At the DFT (PBE) level, Na2TaNbO6 [P4/mmm, no. 123] (remark: doubtful: it includes the strain energy of another functional's geometry) shows an energy relative to the Pm structure of 5.61 meV/atom.
According to PBE+D3(BJ), SnCl4 [P2/c] has an electron effective mass of 0.76 electron masses.